First-principles data

Formula, Symmetry, System, Functional, Remark, Result
Fe₅Al₈, I-43m, -, r²SCAN+rVV10, -, density of states within about 0.4 eV of the Fermi level 0.349 states/eV per atom; spin polarisation near the Fermi level -35.44 %; largest spin moment on one atom 2.186 μB
Hf₂Zn₂Ga, P4/mbm, -, DFT (PBEsol), -, density of states within about 0.4 eV of the Fermi level 0.466 states/eV per atom
WMoCrC₃, Amm2, -, hybrid DFT (HSE06), -, density of states within about 0.4 eV of the Fermi level 0.175 states/eV per atom
La₆In₂CO, Fm-3m, "N_C defect, site fraction 1/4", r²SCAN+rVV10, -, density of states within about 0.4 eV of the Fermi level 0.509 states/eV per atom
Zr₄TiZn, Cmmm, "neutral V_Zr defect (site 1 of 2), simulation box of 36 atoms", vdW-DF3-opt1, -, density of states within about 0.4 eV of the Fermi level 1.346 states/eV per atom
V₂MoB₆, P6/mmm, -, r²SCAN+SOC, -, density of states within about 0.4 eV of the Fermi level 0.385 states/eV per atom
PtPd5Cu6, Cmmm, -, hybrid DFT (HSE06), -, density of states within about 0.4 eV of the Fermi level 0.514 states/eV per atom
Cs₂UBr₆, Fm-3m, -, PBEsol+U, doubtful, density of states within about 0.4 eV of the Fermi level 0.468 states/eV per atom; spin polarisation near the Fermi level 100 %
HfPdSi, P2₁/m, -, hybrid DFT (HSE06), -, density of states within about 0.4 eV of the Fermi level 0.202 states/eV per atom
BaAuGe, P6₃/mmc, "In_Au defect, site fraction 1/8", BLYP, -, density of states within about 0.4 eV of the Fermi level 0.653 states/eV per atom
Pd₇Cu, Fm-3m, -, optB88-vdW, doubtful, density of states within about 0.4 eV of the Fermi level 1.387 states/eV per atom
NbIr, P4/mmm, -, optPBE-vdW, -, density of states within about 0.4 eV of the Fermi level 0.854 states/eV per atom
Hf₂Ti₆C₅, Cm, "neutral V_C defect (site 1 of 4), simulation box of 26 atoms", DFT-LDA, -, density of states within about 0.4 eV of the Fermi level 0.642 states/eV per atom
PtNi₆AgAl₈, Cmmm, "neutral Ni_Al defect (8-fold site), simulation box of 32 atoms", DFT (PBEsol), -, density of states within about 0.4 eV of the Fermi level 0.444 states/eV per atom
Ti₂CoNi₂Si₄, P3m1, "neutral V_Ni defect (next to 5 Si and 3 Ti), simulation box of 36 atoms", DFT (PBEsol), -, density of states within about 0.4 eV of the Fermi level 0.379 states/eV per atom
PdZn₇, Fm-3m, "Co_Pd defect, site fraction 1/4", optB88-vdW, doubtful, density of states within about 0.4 eV of the Fermi level 0.269 states/eV per atom